Ge2As2Te5 (space group P-3m1, No. 164), silver replacing tellurium (Ag_Te) (next to 3 As), 1 of 20 replaced by hybrid DFT (HSE06) (remark: doubtful: it includes the strain energy of another functional's geometry) -> substitution energy 1.2 eV
FeCo5Ga2 (space group I4/mmm, No. 139), germanium replacing gallium (Ge_Ga), 1 of 8 replaced by DFT-PBEsol -> substitution energy 0.2 eV
MgO2 (space group Pa-3, No. 205), calcium replacing magnesium (Ca_Mg), 1 of 16 replaced by hybrid DFT (HSE06) (remark: doubtful: it includes the strain energy of another functional's geometry) -> substitution energy -0.1 eV
LaPdGa (space group P31m, No. 157), zinc replacing gallium (Zn_Ga), 1 of 9 replaced by hybrid DFT (HSE06) -> substitution energy 0.6 eV
Ag2AlAsS4 (space group P1), Zn substituting for As, 1 in 4 by optB88-vdW (remark: doubtful: it includes the strain energy of another functional's geometry) -> substitution energy -1.4 eV
HgZn2S3 (space group P21, No. 4), lithium replacing mercury (Li_Hg), 1 of 4 replaced by DFT (r2SCAN) -> substitution energy -1.3 eV
enargite-type Cu3SbS4, tellurium replacing antimony (Te_Sb), 1 of 4 replaced by hybrid DFT (HSE06) -> substitution energy 1.8 eV
MoMnFeAl (space group P4mm, No. 99), titanium replacing manganese (Ti_Mn), 1 of 8 replaced by DFT (r2SCAN) -> substitution energy 0.7 eV